Calculated properties

amorphous SiO2 of ordinary density, built by bond switching, one N2 molecule, at one cell's lowest site, centred 3.25 Å from the nearest atom of the undisturbed glass, closest contact N to O 3.13 Å, at rest by r2SCAN+rVV10 (remark: the glass is a bond-switching model) → highest harmonic eigenfrequency of the guest with the glass immobilised 2500 cm^-1, 2nd highest harmonic frequency of the guest (host atoms fixed) 110 cm^-1, 3rd highest harmonic frequency of the guest (host atoms fixed) 100 cm^-1, ω_harm of the guest (4th highest mode, fixed host) 80 cm^-1, ω_harm of the guest (5th highest mode, fixed host) 60 cm^-1
amorphous InGaZnO4 of low density (5.24 g/cm³), O atom (of those within 4 Å) whose 1s level changes most at an O vacancy (charge +2) by HSE06 ΔSCF on r2SCAN geometries (remark: not checked against measurements; a learned potential made the glass; without the cell's charged background, about 0.2 eV higher per unit of positive charge; some sites aren't minima in HSE06; most sites include a lasting rearrangement of the glass) → O 1s ⟨ΔEb⟩ over 32 sites (zero at the mean O binding energy of the film without defects) 0.39 eV, lowest of 32 site-resolved oxygen 1s binding-energy shifts, with the oxygen mean in the defect-free film taken as zero -1.07 eV, maximum ΔEB(O 1s) over 32 sites, referenced to the mean for O in the defect-free film 1.38 eV, average O 1s BE shift for the 3 sites with 1 Ga and 2 Zn nearest neighbors (vs. the O mean in the defect-free film) 0.40 eV, avg. ΔBE(O 1s) (3 sites bonded to 2 In + 1 Ga + 1 Zn, vs. mean O BE of the defect-free film) 0.46 eV, average O 1s BE shift for the 3 sites with 2 In and 1 Zn nearest neighbors (vs. the O mean in the defect-free film) -0.35 eV
dissociation of adsorbed SiCl₃ into SiCl₂* and Cl* on Si-terminated t-MoSi₂(112) (tetragonal) by rev-vdW-DF2 → r(Cl···Si) of the scissile bond in the transition structure 2.62 Å, abs(ν_imag) at the TS, rigid slab 24 cm^-1, total net Bader charge of the adsorbed species in the TS geometry -0.68 e, E_ZPE(TS) − E_ZPE(IS) -0.02 eV
F-covered Si(100) at 8.5 F atoms/nm², starting from the clean p(2×2) buckled-dimer surface, 1.18 nm² supercell by r2SCAN+rVV10 (remark: a rebuilt layer, which a real surface needn't reach; this method missed its lab check on level shifts) → vacuum level offset between the modified and unmodified surfaces (modified minus unmodified), referenced to the bulk-like region of the slab 1.20 eV
[CeCl(OH)(H₂O)₆]+ in water, dodecahedral, doublet by B3LYP-D4/C-PCM with no outer waters → O-H bond distance (most positive H) 0.970 Å, zero-point vibrational energy 400.2 kJ/mol, CN(Ce) 8
Al in place of one Si atom 5.1 Å below the Si-terminated C49-TiSi2(021) surface, axes a < c < b by RPBE on rescaled rev-vdW-DF2 geometries (remark: the same calculation in rev-vdW-DF2 missed its lab check on pure metals; the real surface would probably be partly covered by its own adatoms) → substitution energy of Al for Si relative to bulk Al and bulk Si 0.14 eV
the reaction N2H4* → NH2NH* + H* on Ir(111) precovered with 7.8 F per nm², 1.03 nm² cell by RPBE//rev-vdW-DF2 (remark: the barrier may be too high, as the path starts above the reactants' lowest state) → energy barrier for the surface reaction from the adsorbed initial state 1.71 eV, transition-state energy relative to the separately adsorbed products 1.10 eV, coverage-induced shift of the transition-state energy from its clean-surface value, both relative to the gas phase -0.92 eV
polar orthorhombic Hf₀.₅Zr₀.₅O₂ (space group Pca2_1) with 12.5% of the cations replaced by Y and 12.5% by Nb, 0 GPa, Hf₁₂Zr₁₂Y₄Nb₄O₆₄ quasirandom supercell, single configuration by HSE06 (remark: not checked against measurements) → lattice constant a 5.279 Å, cell length b 5.062 Å, c-axis lattice constant 5.094 Å
beta-Si₃N₄, silver interstitial, charge +1, atom: N with 3 Si at 1.76 to 1.77 Å and 1 Ag at 2.39 Å, 2.4 Å from the defect by r2SCAN → ground-state Bader charge of N -2.26 e, Bader charge difference Δq of N (defective minus pristine crystal) 0.05 e
hydroxyl-covered monoclinic HfO₂(-111) with OH densities of 2.3 nm⁻² (terminal) and 2.3 nm⁻² (bridging), adsorbed product of the step O-H* + Hf(OMe)4 → O-Hf(OMe)3* + MeOH, 0.76 nm⁻² coverage by r2SCAN on r2SCAN+rVV10 geometries (remark: the product may have lower forms) → ΔE_vac relative to the adsorbate-free surface -0.73 eV
β-Ga2O3 in C2/m, As on O's site, on the O site with 3 Ga neighbours at a mean 1.87 Å, net spin 0 μB at charge +1 and 1 μB at charge 0, in a metastable form at charge 0 by HSE06 (remark: one charge is never the lowest (negative U); the host also self-traps holes; such barriers missed their lab check, and real ones can be far lower) → classical h⁺ capture barrier (CCD curve crossing, q_initial = 0) 1.23 eV
OH-covered Al/Ir-terminated IrAl(110), supercell area of 1.02 nm² by rev-vdW-DF2 (remark: not checked against measurements) → integral formation energy per adsorbate at 1.0 nm⁻², H₂O(g)/H₂(g) references -0.59 eV, integral formation energy per adsorbate at 3.9 nm⁻², H₂O(g)/H₂(g) references -0.66 eV
Ru in P6₃/mmc, relaxed [2-1-10] tensile loading at a fixed hydrostatic pressure of −2 GPa, stress and strain measured from equilibrium at that pressure by r2SCAN → ρv² of the slowest elastic wave at 10% elongation 60.7 GPa
reaction MoCp2Cl2* + Zn* → MoCp2Cl* + ZnCl* on Mo(110) by r2SCAN+rVV10//rev-vdW-DF2 (remark: the same calculation in rev-vdW-DF2 missed its lab check; the path may rise further; the barrier may be far too high, as the path may not begin at the reactant's lowest pose; only an estimate, as no saddle converged) → activation energy relative to the separately adsorbed reactants 2.53 eV
the gas-phase reaction Si(CH3)3(OCH(CH2N(CH3)2)(CH3)) → CH3N(CH3)CH2CHCH2 + Si(CH3)3(OH) by r2SCAN-D4//PBE0-D3(BJ) (remark: not checked against measurements) → reaction enthalpy at 298 K 67.4 kJ/mol
BN in F-43m, Ta on B's site, charge +2 by r2SCAN + T-matrix (remark: not checked against measurements; the defect's scattering is probably a little low; a weak resonance can come from the cell's size) → resonance frequency for phonon scattering 3.9 THz
hydroxylated monoclinic ZrO₂(-111) with 4.5 bridging OH nm⁻², reaction O-H* + MoO2Cl2 → O-MoO2Cl* + HCl at a full inhibitor layer of bis(dimethylamino)dimethylsilane (bound by SiMe2(NMe2)2 + H* → SiC4H12N* + C2H7N; 2.3 per nm²), less one molecule per cell,, 1.33 nm² periodic slab, gas held at 10 Pa by transition-state theory on HSE06-D3(BJ)//r2SCAN+rVV10 (remark: not checked against measurements; from a constrained structure, not a true saddle; the true top may be higher; with estimated vibrations) → Arrhenius activation energy for reaction from the adsorbed state (400 °C) 0.58 eV, log10 of the first-order rate constant for reaction of the adsorbed species, in s⁻¹, at 400 °C 8.9, log10 of the reverse rate constant in s⁻¹ at 400 °C 9.7, log10 γ (γ = reaction probability per collision) at 400 °C 0.0
Ge(GeH₃)₂(OH)-GeH₃ + CH3COOOH reaction (aqueous Ge-Ge oxidation, cluster model of Ge), one-step oxidation pathway at c_etchant = 1 M, model with 3 additional explicit H₂O by ωB97M-V/C-PCM//B3LYP-D4 (remark: this method missed its lab check; probably too high, as this functional overestimates saddles with a long O-O bond) → Gibbs energy of the transition state relative to the separated reactants (3 Ge-O bonds form, Ge-Ge breaks and O-O breaks, 25 °C) 135.3 kJ/mol
a-Si₄O₅N₂, one Xe atom, bottleneck of one simulation cell, ring of 6 Si + 3 N + 3 O, centred 1.94 Å from the closest atom of the pristine glass, closest contact Xe···Si 2.79 Å by rev-vdW-DF2 on r2SCAN+rVV10 geometries (remark: not checked against measurements; a learned potential made the glass) → permeation barrier (highest point on the lowest-barrier path through the glass, relative to the free gas) 3.88 eV, overall diffusion barrier along the optimal minimum-energy path (MEP) through the glass, referenced to the lowest-energy site 4.02 eV
potarite (PdHg), at the r2SCAN equilibrium geometry by r2SCAN+SOC + Boltzmann transport with a constant mean free path (remark: the same calculation in r2SCAN missed its lab check) → ordinary Hall coefficient R0 at 295 K in a weak field parallel to a (negative for electron-like carriers) -0.330 ×10⁻¹⁰ m³/C, low-field ordinary Hall coeff. (295 K, B ∥ c, n-type negative) 0.146 ×10⁻¹⁰ m³/C, low-field ordinary Hall constant at 295 K, averaged over field directions (positive if hole-like) -0.171 ×10⁻¹⁰ m³/C
As-substituted Si₃Ge (P-4m2, 2.08% of Si atoms replaced, dopant density 7.5×10²⁰ cm⁻³), ordered alloy, periodic array of neutral dopants, site beside 2 Si and 2 Ge, at the undoped r2SCAN lattice, site symmetry mm2, no spin-orbit coupling by r2SCAN (remark: the same calculation in HSE06 missed its lab check; another form is close in energy, and other methods may prefer it) → optical effective mass for E ∥ c (pure host, rigid bands, equal electron count) 0.426 m_0, optical effective mass perpendicular to the c axis (undoped host, rigid bands, same electron concentration) 0.453 m_0
amorphous In-Ga-Zn-O (In:Ga:Zn = 2:3:1), In atom (with a share of the trapped electrons; neighbours O at 2.11, 2.16 and 2.21 Å; nearest metal Ga at 2.68 Å; 3.5 Å from the defect) at interstitial H (charge -1; as a hydroxyl; nearest metals Ga at 2.4 Å, In at 2.6 Å, Ga at 2.6 Å, In at 3.0 Å and Zn at 3.1 Å) by LAK on r2SCAN geometries (remark: such values missed their lab check, which had only other elements; a learned potential made the glass; metals trap two of the electrons, and in HSE06 such forms are almost never as stable as charge +1) → ¹¹⁵In quadrupole coupling C_Q (eQV_zz/h) -352 MHz, ηQ 0.56
α-Al₂O₃, platinum interstitial, most stable geometry for each charge state by DD-r2SCAN (remark: not checked against measurements) → relaxation volume ΔV_rel of the +1 charge state, Fermi energy at the valence band edge 20.8 Å^3, relaxation volume of the defect with charge +1, electron chemical potential at the CBM 28.8 Å^3
junction with 2 monolayers of bcc Ta(110) between two fcc Ir(111) electrodes, stacking sequence from the bottom, 6:5:6 surface-cell match, coherency strain at most 0.9%, relative azimuthal rotation of close-packed rows between neighbours 19° then 19°, twin relationship between the leads by r2SCAN (remark: an idealized interface) → net Bader charge per unit area of the lower Ir -6.7 e/nm², Bader charge transfer per unit area, Ta (positive when the Ta donates electrons) 13.5 e/nm², net sheet charge density of the upper Ir (Bader partitioning) -6.8 e/nm²
a-Zr₂Al₂O₇, reaction Al-O + NH3 → Al-NH2 + H-O of one molecule with one Al-O bond, at one 1.85 Å bond picked as typical, with the attacked Al bonded to 6 O, and the leaving O to 2 Al and 1 Zr at angles of 111° and 114° to the bond, with the molecule beside it, before it reacts by r2SCAN+rVV10 (remark: a learned potential made the glass; other bonds change too) → distance of the departing oxygen atom from the attacked aluminum atom 1.92 Å, internuclear distance r between the attacked aluminum and the nitrogen of the attacking molecule 1.93 Å, interatomic distance between the reacting molecule's N and the migrating H 1.04 Å, O(leaving)–H(transferred) distance 1.75 Å
5-monolayer-thick MoS₂ film stacked AbA/BcB/AbA/BcB/AbA, stacking sequence read from the bottom up, capital letters denote anions by r2SCAN+rVV10 → interlayer distance between the facing atomic planes of layers 1 and 2 from the bottom 3.104 Å, interlayer distance between the facing atomic planes of layers 2 and 3 from the bottom 3.096 Å, interlayer distance between the facing atomic planes of layers 3 and 4 from the bottom 3.096 Å, interlayer distance between the facing atomic planes of layers 4 and 5 from the bottom 3.104 Å